Computed values

According to DFT-r2SCAN, ordered Si0.5Ge0.25Sn0.25(11-20) (P3m1) (4.1 Å film, hydrogen-capped) has a surface energy relative to the bulk and H2 molecules of 0.208 J/m². According to DFT-PBE, the (11-20) surface of SnSi3 (P3m1) (6.0 Å film, hydrogen-capped) (remark: doubtful: it includes the strain energy of another functional's geometry) has a surface energy relative to the bulk and H2 molecules of 0.041 J/m². At the DFT-PBEsol level, ordered Ge0.75Si0.25(11-20) (P3m1) (7.9 Å film, hydrogen-capped) shows a surface energy relative to the bulk and H2 molecules of 0.314 J/m². According to DFT-PBE, 3C-silicon carbide(110) (9.3 Å film, hydrogen-capped) has a surface energy relative to the bulk and H2 molecules of -0.176 J/m². At the DFT-PBE level, ordered Ge0.25Si0.75(100) (P2/m) (19.2 Å film, hydrogen-capped) shows a surface energy relative to the bulk and H2 molecules of 0.191 J/m². At the DFT (LDA) level, SnSi5(11-20) (P3m1) (7.9 Å film, hydrogen-capped) (remark: doubtful: it includes the strain energy of another functional's geometry) shows a surface energy relative to the bulk and H2 molecules of 0.026 J/m². At the PET-OMat-S+D3(BJ) (machine-learned potential) level, ordered Sn0.5Ge0.25Si0.25(11-20) (R3m) (8.6 Å film, hydrogen-capped) shows a surface energy relative to the bulk and H2 molecules of 0.423 J/m². According to DFT-PBE, GeSi2(001) (C2/m) (19.2 Å film, hydrogen-capped) has a surface energy relative to the bulk and H2 molecules of 0.196 J/m². According to DFT-PBEsol, ordered Si0.5Ge0.5(010) (Cm) (3.9 Å film, hydrogen-capped) has a surface energy relative to the bulk and H2 molecules of 0.254 J/m². At the SevenNet-l3i5+D3(BJ) (machine-learned potential) level, zinc blende tin carbide(110) (3.6 Å film, hydrogen-capped) shows a surface energy relative to the bulk and H2 molecules of 0.061 J/m². According to DFT-PBE, ordered Sn0.5Ge0.5(11-20) (R-3m) (4.4 Å film, hydrogen-capped) has a surface energy relative to the bulk and H2 molecules of 0.292 J/m². According to PBE+D3(BJ), ordered Sn0.25Ge0.75(001) (C2/m) (21.5 Å film, hydrogen-capped) (remark: doubtful: it includes the strain energy of another functional's geometry) has a surface energy relative to the bulk and H2 molecules of 0.770 J/m². At the DFT-PBEsol level, the (111) facet of C (carbon) (Fd-3m) (16.4 Å film, hydrogen-capped) shows a surface energy relative to the bulk and H2 molecules of -0.946 J/m². At the DFT-r2SCAN level, diamond cubic silicon(001) (6.8 Å film, hydrogen-capped) shows a surface energy relative to the bulk and H2 molecules of 0.511 J/m². At the DFT-PBE level, SnGe4Si(010) (Imm2) (8.2 Å film, hydrogen-capped) (remark: doubtful: it includes the strain energy of another functional's geometry) shows a surface energy relative to the bulk and H2 molecules of 0.326 J/m². According to DFT-PBE, diamond cubic tin(311) (11.8 Å film, hydrogen-capped) has a surface energy relative to the bulk and H2 molecules of 0.603 J/m². According to DFT-r2SCAN, 4H-germanium(0001) (P63/mmc) (20.0 Å film, hydrogen-capped) (remark: doubtful: it includes the strain energy of another functional's geometry) has a surface energy relative to the bulk and H2 molecules of 0.267 J/m². At the PET-MAD-S 1.6 (machine-learned potential) level, the (010) surface of Ge5Si (Imm2) (12.1 Å film, hydrogen-capped) shows a surface energy relative to the bulk and H2 molecules of 0.441 J/m². At the r²SCAN+D3(BJ) level, SnGeSi(001) (C2/m) (16.0 Å film, hydrogen-capped) (remark: doubtful: it includes the strain energy of another functional's geometry) shows a surface energy relative to the bulk and H2 molecules of 0.702 J/m². At the DFT-PBE level, the (010) surface of GeSi5 (Imm2) (11.6 Å film, hydrogen-capped) shows a surface energy relative to the bulk and H2 molecules of 0.094 J/m². According to DFT-PBEsol, SnGe2(11-20) (P3m1) (6.3 Å film, hydrogen-capped) has a surface energy relative to the bulk and H2 molecules of 0.354 J/m². According to DFT (LDA), ordered Sn0.25Si0.25Ge0.5(11-20) (R3m) (4.1 Å film, hydrogen-capped) (remark: doubtful: it includes the strain energy of another functional's geometry) has a surface energy relative to the bulk and H2 molecules of 0.223 J/m². According to MACE-MPA-0 (machine-learned potential), the (11-20) surface of Si3GeSn2 (P3m1) (8.4 Å film, hydrogen-capped) has a surface energy relative to the bulk and H2 molecules of 0.148 J/m². According to DFT-r2SCAN, SnSi2(010) (Imm2) (18.6 Å film, hydrogen-capped) (remark: doubtful: it includes the strain energy of another functional's geometry) has a surface energy relative to the bulk and H2 molecules of 0.316 J/m².